Calculated properties

Calculations on an isolated H⁰–Cd⁰ atom pair (lowest electronic state found, head-on collision, by centre-of-mass energy) with scalar-relativistic CCSD(T) (remark: not checked against measurements) yield a distance of closest approach (at 1000 eV) of 0.197 Å and a distance of closest approach (at 3000 eV) of 0.1056 Å.

With LAK with a full core hole on r²SCAN geometries, we obtain for an O atom (neighbours In at 2.06 Å (which has 4 O), In at 2.20 Å (6 O), In at 2.20 Å (6 O), In at 2.42 Å (5 O); 2.83 Å from the defect) at an O vacancy (charge 0; the missing O was bonded to 2 In and 1 Ga; nearest metals Ga at 1.8 Å, In at 2.1 Å, In at 2.6 Å, In at 3.1 Å and In at 3.2 Å) in amorphous In-Ga-Zn-O (In:Ga:Zn = 10:1:1) (1 eV broadening, energy scale calibrated to ZnO's measured peak) (remark: not checked against measurements; a learned potential made the glass; it may ionize in a larger cell) a peak cross-section of the O K-edge absorption (1st of 3 peaks) of 1.22 Mb, a peak cross-section of the O K-edge absorption (2nd of 3 peaks) of 0.55 Mb and a peak cross-section of the O K-edge absorption (3rd of 3 peaks) of 0.47 Mb.

Calculations on bismuth-doped HfO2 in the polar Pca2_1 phase, Bi on 6.25% of cation sites with compensating V_O on 1.56% of O sites (stress-free, one quasi-random Hf30Bi2O63 cell, lowest unconstrained path found for polarization reversal in 32 formula units) with DFT-PBEsol (remark: not checked against measurements) yield a switching barrier of 50.4 meV per formula unit.

With r²SCAN+rVV10, we obtain for the band of the Si-H stretch of SiH2 bonded to two Si (2 modes per cell) at the reacting site after the step Si2H6(g) → Si2H5* + H* (at the two atoms of one dimer (bare Si and bare Si)) on bare Si(001) slab with the (2×1) reconstruction (2.4 nm² cell) (remark: the product may have lower forms) a harmonic wavenumber (intensity-weighted mean) of 2182 cm-1, an anharmonic wavenumber (Morse estimate) of 2103 cm-1 and a harmonic wavenumber with D in place of H of 1567 cm-1.

Calculations on Ru(0001) slab with a CH3 adsorbate layer (1.02 nm² cell) with optB88-vdW//rev-vdW-DF2 (remark: at best metastable in rev-vdW-DF2; a forced packing, past saturation) yield a mean adsorption energy per adsorbate (negative if bound) (12.8 per nm²) of -1.25 eV.

With RPBE + defect scattering theory, we obtain for a C interstitial (C_{i}) in cubic RuSi (space group Pm-3m) (remark: not checked against measurements; may not be converged with the cell's size) a residual resistivity in the dilute limit of 15.1 μΩ cm per at.%.

With binary-encounter-Bethe (BEB) theory on Hartree-Fock orbitals with an ωB97M-V threshold, we obtain for gaseous MoMe(CO)3 (name: tricarbonyl(methyl)molybdenum) (remark: not checked against measurements; Hartree-Fock's electronic state may differ from DFT's) a peak total electron-impact ionization cross section of 15.6 Å² and an electron energy at the peak of the ionization cross section of 84 eV.

With PBEsol ΔSCF on r²SCAN geometries, we obtain for O on P's site in zinc-blende GaP (space group F-43m) (charge +1, atom: Ga with 3 P at 2.30 Å, 3.1 Å from the defect) (remark: such values missed their lab check, which had only other elements) a core-level Ga 2p binding-energy shift (relative to the perfect crystal) of 0.81 eV.

With transition-state theory on ωB97M-V//r²SCAN+rVV10, we obtain for (dimethylamino)trimethylsilane adsorbed on hydroxylated monoclinic ZrO2(-111), with 4.5 bridging OH per nm² (1.33 nm² cell, gas at 10 Pa) (remark: not checked against measurements; includes a rearrangement of the surface) a log10 of the equilibrium fractional coverage by the intact molecule, ignoring reactions (250 °C) of -4.2.

With harmonic transition-state theory on r²SCAN+rVV10//rev-vdW-DF2, we obtain for the surface reaction Mo(NH2)Cl4(ads) → Mo(HCl)(NH)Cl3(ads) on Mo/N-terminated β-Mo2N(001) (remark: the same calculation in rev-vdW-DF2 missed its lab check on barriers; may include the slab's own magnetism) a log10 of the forward rate constant in s⁻¹ (200 °C) of -5.7, a log10 of the forward rate constant in s⁻¹ (300 °C) of -2.3 and a log10 of the forward rate constant in s⁻¹ (400 °C) of 0.0.

With r²SCAN+rVV10, we obtain for a surface Zn atom (bonded to 3 O, and to N of the adsorbate; 1.1 Å below the adsorbate-free surface's top heavy atom) beside the adsorbed product of the step O-H* + Hf(NMe2)4 → O-Hf(NMe2)3* + HNMe2 on hydroxyl-terminated wurtzite ZnO(0001) with bridging OH at a surface density of 5.6 nm⁻² (coverage 0.92 per nm²) (remark: the slab has an unscreened polarization field; the product may have lower forms) a shortest bond length Zn-O of 1.98 Å, a longest bond length Zn-O of 2.03 Å and a bond length Zn-N (to the adsorbate) of 2.02 Å.

With RPBE on r²SCAN geometries, we obtain for a Cr-on-Sc substitution (Cr_{Sc}) in cubic Al3Sc (space group Pm-3m) (remark: not checked against measurements) a solution energy (against bulk Cr and bulk Sc) of 1.94 eV.

Calculations on SiF2(ads) on a-SiO2, OH site density 4.1 /nm² (coverage 0.69 per nm², reacted: its Si on 1 O and 1 Si, inserted into a surface bond, and in the surface 1 Si-O bond opened) with HSE06-D3//r²SCAN+rVV10 (remark: the same calculation in r2SCAN+rVV10 missed its lab check; one small patch, and a learned potential made the glass; the surface is metastable, as it has a lower form; other products may be lower) yield a reactive adsorption energy from the gas (negative if exothermic) of -1.75 eV.

Calculations on Al on B's site in h-BN (space group P63/mmc) (at the measured lattice, charge 0, atom: N with 3 B at 1.50 Å and 1 Al at 2.09 Å, 2.1 Å from the defect) with HSE06 ΔSCF on r²SCAN geometries (remark: such values missed their lab check) yield a core-level N 1s binding-energy shift (relative to the perfect crystal) of 1.36 eV.

With r²SCAN ΔSCF on r²SCAN+rVV10 geometries, we obtain for an Al atom (in AlCl2; bonded to 2 Cl, and to 3 N of the surface) of the adsorbed product of the step N-H* + AlCl3 → N-AlCl2* + HCl on β-Si3N4(0001) termination carrying 6.0 NH2 + 6.0 NH per nm² (coverage 0.67 per nm²) (remark: not checked against measurements; the product may have lower forms) a core-level Al 2p3/2 binding-energy shift (relative to Al bonded to 3 Cl in gaseous AlCl3) of -4.24 eV, an initial-state part of the Al 2p3/2 shift (relative to Al bonded to 3 Cl in gaseous AlCl3) of -2.78 eV and a final-state (screening) part of the Al 2p3/2 shift (relative to Al bonded to 3 Cl in gaseous AlCl3) of -1.46 eV.

With r²SCAN with semicore states, we obtain for an O atom (bonded to 1 In, 2 Ga and 2 Zn at 2.06 to 2.24 Å) in amorphous In-Ga-Zn-O (In:Ga:Zn = 2:2:1) (defect-free, quenched sample 3) (remark: such values missed their lab check; a learned potential made the glass) a quadrupole coupling C_Q of ¹⁷O of 2.43 MHz.

With r²SCAN+rVV10, we obtain for B-doped wurtzite Al0.75Sc0.25N with B on 8.33% of cation sites ((0001) film at +2% biaxial strain, one quasi-random Al32Sc12B4N48 cell) (remark: not checked against measurements) a longitudinal sound speed along c at open circuit of 9.04 km/s.

Calculations on an O atom (bonded to 2 In and 1 Ga; 3.26 Å from the defect) at an O vacancy (charge +2; the missing O was bonded to 2 In and 1 Zn; nearest metals In at 2.2 Å, Zn at 2.4 Å, In at 2.4 Å, In at 3.1 Å and Zn at 3.2 Å) in amorphous In-Ga-Zn oxide (In:Ga:Zn = 2:1:1) with LAK on r²SCAN geometries (remark: such values missed their lab check; a learned potential made the glass) yield a quadrupole coupling C_Q of ¹⁷O of 5.05 MHz.

Calculations on a free-standing (001) nanofilm (thickness 1.11 nm) of orthorhombic NiSi (space group Pnma) (16 atomic layers, both faces Si-terminated and cut 0.59 Å above the next Ni layer, 300 K, current along [010]) with PBEsol on rescaled r²SCAN geometries (remark: not checked against measurements) yield a ballistic conductance per width (Fermi level shifted by -0.2 eV) of 7.33 G₀/nm, a ballistic conductance per width (Fermi level shifted by -0.1 eV) of 6.91 G₀/nm, a ballistic conductance per width (Fermi level shifted by +0.1 eV) of 7.70 G₀/nm and a ballistic conductance per width (Fermi level shifted by +0.2 eV) of 8.63 G₀/nm.

With harmonic transition-state theory on r²SCAN+rVV10//rev-vdW-DF2, we obtain for C2H2(ads) → CHC(ads) + H(ads) on Si-terminated C54-phase TiSi2(111) (remark: the same calculation in rev-vdW-DF2 missed its lab check on barriers) a log10 of the forward rate constant in s⁻¹ (200 °C) of -5.6, a log10 of the forward rate constant in s⁻¹ (300 °C) of -2.3, a log10 of the forward rate constant in s⁻¹ (400 °C) of 0.0, a log10 of the backward rate constant in s⁻¹ (300 °C, per site at unit coverages) of 2.8 and a log10 of the reaction probability per collision from the gas (300 °C) of 0.0.

Calculations on an isolated Sc⁰–Tl⁰ atom pair (lowest electronic state found, head-on collision, by centre-of-mass energy) with scalar-relativistic r²SCAN (remark: not checked against measurements; lacks spin-orbit coupling, which matters here) yield a distance of closest approach (at 1 eV) of 2.171 Å, a distance of closest approach (at 3 eV) of 2.012 Å, a distance of closest approach (at 10 eV) of 1.745 Å, a distance of closest approach (at 30 eV) of 1.460 Å and a distance of closest approach (at 100 eV) of 1.147 Å.

Calculations on gaseous SeOBr (name: bromooxoselenium) with binary-encounter-Bethe (BEB) theory on Hartree-Fock orbitals with an ωB97M-V threshold (remark: not checked against measurements) yield a total electron-impact ionization cross section at 70 eV of 8.47 Å², a total electron-impact ionization cross section at 100 eV of 8.15 Å², a total electron-impact ionization cross section at 200 eV of 6.37 Å², a total electron-impact ionization cross section at 500 eV of 3.69 Å² and a total electron-impact ionization cross section at 1000 eV of 2.22 Å².

With r²SCAN-D4/SMD//B3LYP-D4, we obtain for the aqueous reaction CH3C(O)OOH + GeF3(SnH3) → CH3COOH + GeF3(OSnH3) (undissociated molecules at 1 mol/L in pure water, no explicit solvent) (remark: checked against only a few measurements) a Gibbs energy of reaction at 25 °C of -315.3 kJ/mol.

With B3LYP-D4/C-PCM, we obtain for the first transition state in the aqueous cleavage of the Sn-O bond of Sn(OH)3-OZn(OH)(H2O)2 (a cluster model of an oxide of In, Ga, Zn or Sn, such as IGZO or ITO) by H2O2 (keeping its O-O bond) (3 further explicit waters, etchant at 1 mol/L, a path on which the metal first binds the new group; at this point: Sn-O forms and H transfer) a Sn-O distance (bond to the leaving group) of 2.073 Å, a magnitude of the imaginary frequency of 82 cm-1, a Sn-O distance (forming bond) of 3.137 Å and an angle between the forming bond and the bond to the leaving group of 80 degrees.